Computed values

| crystal | system | method | remark | result |
|---|---|---|---|---|
| oxygen vacancy with incorporated nitrogen near the interface between amorphous Al2O3 and the amorphous InGaZnO4 beneath it | within non-crystalline InGaZnO4, 0.2 Å from interface no. 1 | r2SCAN meta-GGA | one site in one model; one charge is only metastable; the glass itself may hold the carrier; includes a wider rearrangement of the stack; the same calculation in HSE06 missed its lab check | transition level above valence band of amorphous InGaZnO4 (+2/+1) 1.69 eV |
| O vacancy near the amorphous SiO2/amorphous InGaZnO4 interface (model 2) | distance to interface 1 = 3.2 Å, in a-InGaZnO4, nearest neighbors 2 × Ga, 1 × Zn | HSE06 hybrid DFT | one site in one model; the glass itself may hold the carrier; a nearby site is lower; a lower state of another sort isn't counted; not converged with the cell's size; a lower structure may be missing; this method missed its lab check | transition level above valence band of amorphous InGaZnO4 (+2/0) 2.23 eV; transition level below conduction band of amorphous InGaZnO4 (+2/0) 0.39 eV; transition level above valence band of amorphous SiO2 (+2/0) 3.69 eV; transition level below conduction band of amorphous SiO2 (+2/0) 3.78 eV |
| interstitial H near the interface of amorphous HfO2 on amorphous InGaZnO4 | 5.8 Å into the amorphous InGaZnO4 from interface 2, bonded to 1 O at charge +1, bonded to 1 O at charge -1 | TASK | one site in one model; one charge is only metastable; the glass itself may hold the carrier; the H stays a proton, with its electrons on the stack's own atoms; the same calculation in HSE06 missed its lab check | transition level above valence band of amorphous InGaZnO4 (+1/-1) 3.13 eV |